formula  system  method  remark  reaction threshold energy from thermochemistry at 0 K [eV]
gas-phase ion-pair formation e⁻ + InEt2 → InEt⁺ + C2H5⁻ + e⁻  -  B2GP-PLYP-D3(BJ)//ωB97X-D3(BJ)  not checked against measurements  8.06
gas-phase DEA reaction WClBr₄ + e⁻ → WClBr₃⁻ + Br  -  PBE0-D3(BJ)//ωB97X-D3(BJ)  not checked against measurements  -0.12
the gas-phase dissociative electron attachment e⁻ + Ta(O)Me3 → TaMe3 + O⁻  -  r²SCAN-D4//ωB97X-D3(BJ)  not checked against measurements; a ground state's spin is unsure  7.26
gas-phase ion-pair formation e⁻ + Ru(CO)4(NMe3) → Ru(CO)4⁻ + NMe3⁺ + e⁻  -  B2GP-PLYP-D3(BJ)//ωB97X-D3(BJ)  not checked against measurements  6.92
the gas-phase dissociative ionization e⁻ + InMe2(O2CH) → InMe2 + O2CH⁺ (rearranged) + 2 e⁻  -  CCSD(T)//ωB97X-D3(BJ)  not checked against measurements  12.28
gas-phase dissociative electron attachment e⁻ + PH2(NHtBu) → PH2 + NHtBu⁻  -  B2GP-PLYP-D3(BJ)//ωB97X-D3(BJ)  not checked against measurements  2.29
dissociative (e,2e) reaction of gas-phase SnI₃ leading to neutral SnI₂ and the I⁺ ion  -  ωB97M-V//ωB97X-D3(BJ)  not checked against measurements  11.28
OCH₃⁻ + CHF₂ fragmentation channel in DEA to gaseous CHF₂OCH₃  parent molecule: difluoromethyl methyl ether  CCSD(T)//ωB97X-D3(BJ)  not checked against measurements  2.80
gas-phase dissociative electron attachment e⁻ + AlMe2(nBu) → AlMe(nBu)⁻ + CH3  -  B2GP-PLYP-D3(BJ)//ωB97X-D3(BJ)  not checked against measurements  2.58
gas-phase dissociative electron attachment e⁻ + Ir(MeCp)(chd) → Ir(chd)⁻ + MeCp  chd: 1,3-cyclohexadiene  PBE0-D3(BJ)//ωB97X-D3(BJ)  not checked against measurements  4.75
AlH⁻ formation from gaseous AlH(OH₂) by electron-induced dipolar dissociation with loss of H₂O⁺  -  ωB97M-V//ωB97X-D3(BJ)  not checked against measurements; a structure keeps a stray imaginary mode  12.79
gas-phase dissociative ionization e⁻ + EtCHO → CH3CH2CO + H⁺ + 2 e⁻  parent molecule: propanal  PBE0-D3(BJ)//ωB97X-D3(BJ)  -  17.30